First-principles data

Formula	Space group	Case	Method	Remark	Highest phonon wavenumber at q = 0 (without LO–TO splitting) [cm-1]
In2AgNaS4	I-4, No. 82	at the lattice parameters of NaAgGa2S4	MACE-MPA-0+D3(BJ) (machine-learned potential)	without LO-TO splitting	387